Crystal & Space group & System & Theory & Remark & Result \\
\hline
gas-phase reaction Mo(OiPr)4 → Mo(OiPr)3 + OiPr & - & - & r²SCAN-D4//PBE0-D3(BJ) & not checked against measurements; a ground state's spin is unsure & BDE_298 324.7 kJ mol⁻¹ \\
amorphous WO₃, OH coverage 4.1 nm⁻² (native WOx model) & - & reaction C3H9OSi* + H* → C3H10OSi at a full inhibitor layer of (dimethylamino)trimethylsilane (bound by SiMe3(NMe2) + H* → SiC3H9* + C2H7N; 2.7 per nm²), lateral cell area: 1.46 nm² & HSE06-D3(BJ)//r²SCAN+rVV10 & r2SCAN+rVV10 missed its lab check on layers' densities and losses; one patch of a glass that a learned potential made & E_rxn, separated final state 2.72 eV \\
sinoite (Si₂N₂O) & - & v_O, net magnetization 1 μB (q = +1), 0 μB (q = 0) & DFT-HSE06 & one charge is never the lowest (negative U); such values missed their lab check & spectral width of the emission at T = 0 K (e⁻ capture, initial q = +1) 0.71 eV \\
the reaction Rh(acac)(CO)2* → Rh(CH3C(O)CHC(CH2)O)(CO)2* + H* on Rh(111) precovered with 10.2 O per nm² & - & 1.57 nm² cell, acac: acetylacetonate & r²SCAN+rVV10//rev-vdW-DF2 & the same calculation in rev-vdW-DF2 missed its lab check on clean surfaces' barriers; the slab's lower magnetic state isn't used; it binds differently on the clean surface & transition-state destabilization relative to the clean surface, both energies referenced to the gas (positive = less stable) 3.78 eV \\
InGaZnO4 & P2/m & Hf on In's site next to a vacancy of Ga, Ga and Zn ordered in rows, charge -2, on the In site with 6 O at 2.15 to 2.21 Å & DFT-r2SCAN & - & net Bader charge of one oxygen atom located 3.1 Å from the centre of the defect -1.32 e; ⟨q_Bader⟩ over 2 O atoms at 3.2 Å from the defect centre -1.26 e; net Bader charge of one oxygen atom located 3.3 Å from the centre of the defect -1.33 e; net Bader charge of one oxygen atom located 3.9 Å from the centre of the defect -1.33 e; net Bader charge of one zinc atom located 3.9 Å from the centre of the defect 1.31 e; net Bader charge of one oxygen atom located 4.0 Å from the centre of the defect -1.29 e \\
surface reaction CCCCC(a) → CCC(a) + C2(a) over Si-terminated PtSi(011) (axes b < a < c) & - & - & rev-vdW-DF2 & a much lower path may exist & stretched C–C distance of the dissociating bond in the transition state 2.16 Å; absolute value of the transition-state imaginary frequency, frozen slab 419 1/cm; transition-state net Bader charge of the adsorbate -2.58 e; change in forward activation energy on including zero-point energy -0.07 eV \\
isolated system of one neutral cadmium atom and one neutral barium atom & - & lowest-lying state found, measured from the free-atom dissociation limit & scalar-relativistic LDA & not checked against measurements & pair interaction energy at an interatomic distance of 1.4 Å 55.54 eV; pair interaction energy at an interatomic distance of 1.5 Å 38.42 eV; pair interaction energy at an interatomic distance of 1.6 Å 26.85 eV; pair interaction energy at an interatomic distance of 1.8 Å 13.46 eV; pair interaction energy at an interatomic distance of 2 Å 6.973 eV; pair interaction energy at an interatomic distance of 2.2 Å 3.729 eV \\
3C-SiC & F-43m, #216 & Pᵢ & DFT-HSE06 & a lower state may be missing; this method missed its lab check & lower limit of the stable charge states 0.00 e \\